First-principles data

rhombohedral In7Te10 in R32 was studied in r2SCAN+rVV10 shifted to the HSE06 gap, where its theoretical onset–gap separation (E_onset − E_gap) equals 0.08 eV, its direct optical absorption onset E_onset at 10 μm⁻¹ equals 2.56 eV, its linear absorption coefficient (direct transitions, 589 nm) equals 3.9 per μm and its ideal solar cell efficiency for a 0.5 μm thick absorber with direct absorption only equals 25.0 %.
Within r2SCAN shifted to the HSE06 gap+SOC, Bi2Cu2Al2S3Cl8 in P63/m is found to have a theoretical onset–gap separation (E_onset − E_gap) of 0.00 eV, a direct optical absorption onset E_onset at 10 μm⁻¹ of 2.40 eV, a linear absorption coefficient (direct transitions, 589 nm) of 4.9 per μm and an ideal solar cell efficiency for a 0.5 μm thick absorber with direct absorption only of 29.2 %.
trigonal IrGaBaO6 in P312 was studied in r2SCAN shifted to the HSE06 gap, where its theoretical onset–gap separation (E_onset − E_gap) equals 0.00 eV, its direct optical absorption onset E_onset at 10 μm⁻¹ equals 1.56 eV, its linear absorption coefficient (direct transitions, 589 nm) equals 16 per μm and its ideal solar cell efficiency for a 0.5 μm thick absorber with direct absorption only equals 31.9 %.
monoclinic LaRbSiTe4 in P21/m was studied in r2SCAN+rVV10 shifted to the HSE06 gap, where its theoretical onset–gap separation (E_onset − E_gap) equals 0.47 eV, its direct optical absorption onset E_onset at 10 μm⁻¹ equals 2.77 eV, its linear absorption coefficient (direct transitions, 589 nm) equals 1.1 per μm and its ideal solar cell efficiency for a 0.5 μm thick absorber with direct absorption only equals 16.7 %.
Within r2SCAN+rVV10 shifted to the HSE06 gap, monoclinic Bi2O2Se in C2/c is found to have a theoretical onset–gap separation (E_onset − E_gap) of 0.31 eV, a direct optical absorption onset E_onset at 10 μm⁻¹ of 2.44 eV, a linear absorption coefficient (direct transitions, 589 nm) of 3.4 per μm and an ideal solar cell efficiency for a 0.5 μm thick absorber with direct absorption only of 19.4 %.
Within r2SCAN+rVV10 shifted to the HSE06 gap, orthorhombic ordered In0.2Al0.8Sb in Imm2 is found to have a theoretical onset–gap separation (E_onset − E_gap) of 0.41 eV, a direct optical absorption onset E_onset at 10 μm⁻¹ of 2.55 eV, a linear absorption coefficient (direct transitions, 589 nm) of 1.9 per μm and an ideal solar cell efficiency for a 0.5 μm thick absorber with direct absorption only of 17.7 %.
Li2LaYSe4 in P2/m was studied in r2SCAN shifted to the HSE06 gap, where its theoretical onset–gap separation (E_onset − E_gap) equals 0.82 eV, its direct optical absorption onset E_onset at 10 μm⁻¹ equals 3.32 eV, its linear absorption coefficient (direct transitions, 589 nm) equals 0.00 per μm and its ideal solar cell efficiency for a 0.5 μm thick absorber with direct absorption only equals 2.5 %.
Within r2SCAN+U shifted to the HSE06 gap, tetragonal CrGeWO6 in P42nm is found to have a theoretical onset–gap separation (E_onset − E_gap) of 0.22 eV, a direct optical absorption onset E_onset at 10 μm⁻¹ of 2.97 eV, a linear absorption coefficient (direct transitions, 589 nm) of 0.00 per μm and an ideal solar cell efficiency for a 0.5 μm thick absorber with direct absorption only of 15.0 %.
Fe2TcCl8 in C2/m was studied in r2SCAN+U+rVV10 shifted to the HSE06 gap, where its theoretical onset–gap separation (E_onset − E_gap) equals 0.05 eV, its direct optical absorption onset E_onset at 10 μm⁻¹ equals 1.74 eV, its linear absorption coefficient (direct transitions, 589 nm) equals 0.73 per μm and its ideal solar cell efficiency for a 0.5 μm thick absorber with direct absorption only equals 18.8 %.
hexagonal In2SrP2 in P63/mmc was studied in r2SCAN+rVV10 shifted to the HSE06 gap, where its theoretical onset–gap separation (E_onset − E_gap) equals 0.29 eV, its direct optical absorption onset E_onset at 10 μm⁻¹ equals 2.70 eV, its linear absorption coefficient (direct transitions, 589 nm) equals 3.0 per μm and its ideal solar cell efficiency for a 0.5 μm thick absorber with direct absorption only equals 24.3 %.
Within r2SCAN+rVV10 shifted to the HSE06 gap, orthorhombic ScCeRbSe5 in Cmcm is found to have a theoretical onset–gap separation (E_onset − E_gap) of 0.21 eV, a direct optical absorption onset E_onset at 10 μm⁻¹ of 1.97 eV, a linear absorption coefficient (direct transitions, 589 nm) of 23 per μm and an ideal solar cell efficiency for a 0.5 μm thick absorber with direct absorption only of 26.8 %.
Within r2SCAN+rVV10 shifted to the HSE06 gap, monoclinic Pa2TlK3Se6 in C2/m is found to have a theoretical onset–gap separation (E_onset − E_gap) of 0.34 eV, a direct optical absorption onset E_onset at 10 μm⁻¹ of 3.73 eV, a linear absorption coefficient (direct transitions, 589 nm) of 0.00 per μm and an ideal solar cell efficiency for a 0.5 μm thick absorber with direct absorption only of 12.5 %.
Within r2SCAN+rVV10 shifted to the HSE06 gap, tetragonal AlCuTe2 in I-42d is found to have a theoretical onset–gap separation (E_onset − E_gap) of 0.10 eV, a direct optical absorption onset E_onset at 10 μm⁻¹ of 2.95 eV, a linear absorption coefficient (direct transitions, 589 nm) of 0.00 per μm and an ideal solar cell efficiency for a 0.5 μm thick absorber with direct absorption only of 14.6 %.
Within r2SCAN shifted to the HSE06 gap, triclinic Ag3As2O8 in P1 is found to have a theoretical onset–gap separation (E_onset − E_gap) of 0.14 eV, a direct optical absorption onset E_onset at 10 μm⁻¹ of 1.90 eV, a linear absorption coefficient (direct transitions, 589 nm) of 56 per μm and an ideal solar cell efficiency for a 0.5 μm thick absorber with direct absorption only of 24.1 %.
Within r2SCAN+rVV10 shifted to the HSE06 gap, triclinic Ir2BaF12 in P-1 is found to have a theoretical onset–gap separation (E_onset − E_gap) of 0.02 eV, a direct optical absorption onset E_onset at 10 μm⁻¹ of 2.09 eV, a linear absorption coefficient (direct transitions, 589 nm) of 14 per μm and an ideal solar cell efficiency for a 0.5 μm thick absorber with direct absorption only of 11.4 %.
trigonal Pa2PbSe6 in P-31m was studied in r2SCAN+rVV10 shifted to the HSE06 gap, where its theoretical onset–gap separation (E_onset − E_gap) equals 0.15 eV, its direct optical absorption onset E_onset at 10 μm⁻¹ equals 2.18 eV, its linear absorption coefficient (direct transitions, 589 nm) equals 5.4 per μm and its ideal solar cell efficiency for a 0.5 μm thick absorber with direct absorption only equals 27.3 %.
Within r2SCAN shifted to the HSE06 gap, defect chalcopyrite Ga2HgS4 is found to have a theoretical onset–gap separation (E_onset − E_gap) of 0.03 eV, a direct optical absorption onset E_onset at 10 μm⁻¹ of 3.58 eV, a linear absorption coefficient (direct transitions, 589 nm) of 0.00 per μm and an ideal solar cell efficiency for a 0.5 μm thick absorber with direct absorption only of 8.8 %.
Within r2SCAN+rVV10 shifted to the HSE06 gap, monoclinic GaZnAgTe3 in Cm is found to have a theoretical onset–gap separation (E_onset − E_gap) of 0.22 eV, a direct optical absorption onset E_onset at 10 μm⁻¹ of 2.43 eV, a linear absorption coefficient (direct transitions, 589 nm) of 6.5 per μm and an ideal solar cell efficiency for a 0.5 μm thick absorber with direct absorption only of 26.7 %.
Within r2SCAN+rVV10 shifted to the HSE06 gap, tetragonal RuTlCsO4 in I-4 is found to have a theoretical onset–gap separation (E_onset − E_gap) of 0.08 eV, a direct optical absorption onset E_onset at 10 μm⁻¹ of 2.44 eV, a linear absorption coefficient (direct transitions, 589 nm) of 0.00 per μm and an ideal solar cell efficiency for a 0.5 μm thick absorber with direct absorption only of 13.3 %.
Within r2SCAN+rVV10 shifted to the HSE06 gap, LaYGeCl2 in P3m1 is found to have a theoretical onset–gap separation (E_onset − E_gap) of 0.35 eV, a direct optical absorption onset E_onset at 10 μm⁻¹ of 1.07 eV, a linear absorption coefficient (direct transitions, 589 nm) of 27 per μm and an ideal solar cell efficiency for a 0.5 μm thick absorber with direct absorption only of 15.4 %.
rhombohedral IrU3Rb2O12 in R-3m was studied in r2SCAN shifted to the HSE06 gap, where its theoretical onset–gap separation (E_onset − E_gap) equals 0.15 eV, its direct optical absorption onset E_onset at 10 μm⁻¹ equals 2.23 eV, its linear absorption coefficient (direct transitions, 589 nm) equals 0.43 per μm and its ideal solar cell efficiency for a 0.5 μm thick absorber with direct absorption only equals 25.3 %.
RhTeI in C2/m was studied in r2SCAN+rVV10 shifted to the HSE06 gap, where its theoretical onset–gap separation (E_onset − E_gap) equals 0.38 eV, its direct optical absorption onset E_onset at 10 μm⁻¹ equals 1.75 eV, its linear absorption coefficient (direct transitions, 589 nm) equals 37 per μm and its ideal solar cell efficiency for a 0.5 μm thick absorber with direct absorption only equals 21.9 %.
Within r2SCAN+U shifted to the HSE06 gap, orthorhombic VBa2O4 in Pnma is found to have a theoretical onset–gap separation (E_onset − E_gap) of 0.07 eV, a direct optical absorption onset E_onset at 10 μm⁻¹ of 5.97 eV, a linear absorption coefficient (direct transitions, 589 nm) of 0.00 per μm and an ideal solar cell efficiency for a 0.5 μm thick absorber with direct absorption only of 7.6 %.
Within r2SCAN+rVV10 shifted to the HSE06 gap, monoclinic HfPbRb2Te4 in P2/m is found to have a theoretical onset–gap separation (E_onset − E_gap) of 0.37 eV, a direct optical absorption onset E_onset at 10 μm⁻¹ of 2.08 eV, a linear absorption coefficient (direct transitions, 589 nm) of 13 per μm and an ideal solar cell efficiency for a 0.5 μm thick absorber with direct absorption only of 21.0 %.
KCu7S4 in P1 was studied in r2SCAN shifted to the HSE06 gap, where its theoretical onset–gap separation (E_onset − E_gap) equals 0.04 eV, its direct optical absorption onset E_onset at 10 μm⁻¹ equals 2.45 eV, its linear absorption coefficient (direct transitions, 589 nm) equals 5.1 per μm and its ideal solar cell efficiency for a 0.5 μm thick absorber with direct absorption only equals 30.6 %.
Within r2SCAN shifted to the HSE06 gap, triclinic SrH2BrF8 in P-1 is found to have a theoretical onset–gap separation (E_onset − E_gap) of 0.05 eV, a direct optical absorption onset E_onset at 10 μm⁻¹ of 2.26 eV, a linear absorption coefficient (direct transitions, 589 nm) of 0.00 per μm and an ideal solar cell efficiency for a 0.5 μm thick absorber with direct absorption only of 6.2 %.
Within r2SCAN shifted to the HSE06 gap, triclinic InZn3AgS5 in P1 is found to have a theoretical onset–gap separation (E_onset − E_gap) of 0.09 eV, a direct optical absorption onset E_onset at 10 μm⁻¹ of 3.72 eV, a linear absorption coefficient (direct transitions, 589 nm) of 0.00 per μm and an ideal solar cell efficiency for a 0.5 μm thick absorber with direct absorption only of 12.4 %.
Within r2SCAN shifted to the HSE06 gap, monoclinic KEuC2O6 in C2/c is found to have a theoretical onset–gap separation (E_onset − E_gap) of 0.00 eV, a direct optical absorption onset E_onset at 10 μm⁻¹ of 2.81 eV, a linear absorption coefficient (direct transitions, 589 nm) of 0.00 per μm and an ideal solar cell efficiency for a 0.5 μm thick absorber with direct absorption only of 8.2 %.
Within r2SCAN+rVV10 shifted to the HSE06 gap, BiAsSe3 in P21/m is found to have a theoretical onset–gap separation (E_onset − E_gap) of 0.36 eV, a direct optical absorption onset E_onset at 10 μm⁻¹ of 1.37 eV, a linear absorption coefficient (direct transitions, 589 nm) of 27 per μm and an ideal solar cell efficiency for a 0.5 μm thick absorber with direct absorption only of 20.4 %.
skutterudite Ge3Ir2Se3 was studied in r2SCAN shifted to the HSE06 gap, where its theoretical onset–gap separation (E_onset − E_gap) equals 0.11 eV, its direct optical absorption onset E_onset at 10 μm⁻¹ equals 2.50 eV, its linear absorption coefficient (direct transitions, 589 nm) equals 4.9 per μm and its ideal solar cell efficiency for a 0.5 μm thick absorber with direct absorption only equals 29.3 %.
Within r2SCAN+U+rVV10 shifted to the HSE06 gap, monoclinic CrFeCsCl6 in C2 is found to have a theoretical onset–gap separation (E_onset − E_gap) of 0.02 eV, a direct optical absorption onset E_onset at 10 μm⁻¹ of 4.30 eV, a linear absorption coefficient (direct transitions, 589 nm) of 0.00 per μm and an ideal solar cell efficiency for a 0.5 μm thick absorber with direct absorption only of 3.2 %.
Within r2SCAN shifted to the HSE06 gap+SOC, monoclinic BiLaRb2Te4 in P2/m is found to have a theoretical onset–gap separation (E_onset − E_gap) of 0.22 eV, a direct optical absorption onset E_onset at 10 μm⁻¹ of 1.97 eV, a linear absorption coefficient (direct transitions, 589 nm) of 18 per μm and an ideal solar cell efficiency for a 0.5 μm thick absorber with direct absorption only of 25.0 %.